First-principles data

detailed balance with unit sticking on rev-vdW-DF2 gives AlHI2 on Al-terminated RuAl(100) (remark: this method missed its lab check on binding energies) a log10 of the desorption rate constant in s⁻¹ (200 °C) of -11.1, a log10 of the desorption rate constant in s⁻¹ (300 °C) of -6.1 and a log10 of the desorption rate constant in s⁻¹ (400 °C) of -2.6.

r2SCAN meta-GGA predicts that the (103) twin grain boundary in MnP-structure NiSi (remark: not checked against measurements; a lower structure may exist; the cut leaves faces that lie above the crystal's plain ones) has a work of separation of 3.76 J/m².

r2SCAN+rVV10 in VASP predicts that iPrOH adsorbed on bare α-Al2O3(0001) (molecular adsorbate, areal density 0.73 nm⁻²) has an adsorption energy (negative if bound) of -1.87 eV.

LAK ΔSCF on r2SCAN geometries predicts that a Ga atom (neighbours O at 1.83, 1.83 and 1.88 Å; H at 1.59 Å; nearest metal Zn at 3.06 Å; 1.59 Å from the defect) at an O vacancy holding two H (charge 0; as two H on metals; the missing O was bonded to 2 Ga and 2 Zn; nearest metals Ga at 1.8 Å, Zn at 2.1 Å, Ga at 2.7 Å, Zn at 2.7 Å and Zn at 3.6 Å) in amorphous InGaZnO4 of low density (5.24 g/cm³) (remark: not checked against measurements; a learned potential made the glass; includes a lasting rearrangement of the glass) has a core-level Ga 2p binding-energy shift (relative to its element's mean in the defect-free film) of -0.08 eV.

HSE06 hybrid DFT predicts that CaRu2Ge2 (I4/mmm) (r2SCAN-optimized geometry) has a product ρλ of resistivity and mean free path (constant mean free path, along a) of 23.9 ×10⁻¹⁶ Ω m², a product ρλ of resistivity and mean free path (constant mean free path, along c) of 43.9 ×10⁻¹⁶ Ω m² and a product ρλ of resistivity and mean free path (constant mean free path, from the conductivity's mean over directions) of 28.2 ×10⁻¹⁶ Ω m².

rev-vdW-DF2 predicts that an α-In2Se3 homobilayer (both tetrahedrally coordinated sides at the interface) switching from AcBbA BcCaB to AcBbA CaAbC by interlayer sliding (anion sites in capitals, lowest plane first, at a biaxial strain of +4%) (remark: not checked against measurements; sensitive to the choice of valence shells; a change to the β form may be easier than sliding) has a sliding barrier of 27.43 meV per unit cell and a sliding barrier per area of 1.780 meV/Å².

harmonic transition-state theory on rev-vdW-DF2 predicts that AlH(CH3)2Cl* + Ti(CH3)Cl2* -> Al(CH3)2Cl* + TiH(CH3)Cl2* on γ-TiAl(110) with Al termination (remark: this method missed its lab check on barriers; the saddle is only one stage's, and another may be higher; the barrier may be far too high, as the path may not begin at the reactant's lowest pose; the path may not begin at the reactant's pose; DFT didn't follow the whole path) has a log10 of the backward rate constant in s⁻¹ (300 °C, per site at unit coverages) of 5.3.

r2SCAN+rVV10 predicts that a top Si atom (originally bonded to 3 O and 1 F) carrying 1 hfac (the surface has 1 F fewer) on amorphous SiO2 with 4.1 F per nm² (1.45 nm² cell) (remark: one patch of a glass that a learned potential made) has a Bader charge of the Si atom of 3.37 e, a total Bader charge of the ligands of -0.86 e, an outward displacement of the Si atom of 0.02 Å, a length of the Si atom's shortest bond to the surface of 1.60 Å and a number of the Si atom's remaining bonds to the surface of 3.